| Crystal | Symmetry | Functional | Remark | Formation enthalpy [eV/atom] |
|---|---|---|---|---|
| NbW3CN3 | Pmm2 | PET-OMat-S (machine-learned potential) | - | -0.48 |
| Ca4TaNbN6 | C2 | rVV10 | - | -1.35 |
| Sc2SbSe | R-3m | PET-OMat-S (machine-learned potential) | - | -1.25 |
| RbKCdO2 | I4mm | DFT (r2SCAN) | - | -1.22 |
| Ag3Al | I4/mmm | rev-vdW-DF2 | doubtful: it includes the strain energy of another functional's geometry | -0.05 |
| PdPt3Zn4 | P4/mmm | DFT-LDA | - | -0.57 |
| Sc4IrZn3 | P4/mmm | PET-OMat-S (machine-learned potential) | - | -0.57 |
| Al4TeSe2S | Pm | rVV10 | - | -0.69 |
| Ca3PI3 | Pmm2 | DFT (r2SCAN) | - | -1.67 |
| ScAu2Zn | P4/mmm | DFT (r2SCAN) | - | -0.60 |
| AgCu2 | I4/mcm | PET-MAD-S 1.6 (machine-learned potential) | - | 0.41 |
| Al2Ga3P4Sb | R3m | DFT (PBEsol) | - | -0.37 |
| TlTeS | P1 | r2SCAN+SOC | - | -0.19 |
| ZnTlAsSe | R3m | PET-OMat-S (machine-learned potential) | - | -0.23 |
| Hg3STe2 | C2 | hybrid DFT (HSE06) | - | -0.21 |
| LaMg2Si2 | I4/mmm | SCAN+rVV10 | - | -0.51 |
| TaRhPt2 | P4/mmm | SevenNet-l3i5 (machine-learned potential) | - | -0.66 |
| ScCu2Al | Fm-3m | r2SCAN+SOC | - | -0.45 |
| TaV3C4 | Pm-3m | hybrid DFT (HSE06) | - | -0.54 |
| HfV2WN4 | Pmm2 | hybrid DFT (HSE06) | doubtful: it includes the strain energy of another functional's geometry | -1.04 |
| HfVW2 | F-43m | SOGGA | - | 0.06 |
| Sc3CuIn3Si2 | P-62m | DFT (PBEsol) | - | -0.47 |
| TiNbAl6 | Cmmm | DFT-LDA | - | -0.43 |
| LaYAg2 | Fm-3m | DFT (PBEsol) | - | -0.27 |
| CaNiPdSi2 | I-4m2 | PET-OMat-S (machine-learned potential) | - | -0.69 |
| ZrSn2O6 | P-31m | DFT (PBEsol) | - | -2.24 |
| TaMoIr2 | Cmmm | PET-OMAD-S (machine-learned potential) | - | -0.45 |
| TiMoAlN | P-6m2 | DFT-LDA | - | -0.96 |
| Ca2Pb3Bi2O2 | P-4m2 | r2SCAN+D3(BJ) | doubtful: it includes the strain energy of another functional's geometry | -1.07 |
| Li2HfCl6 | P-31m | DFT-LDA | - | -2.20 |
| Na2PbSnCl6 | R3 | hybrid DFT (HSE06) | - | -1.46 |
| Y3Ru2In | P4/mmm | WC | - | -0.42 |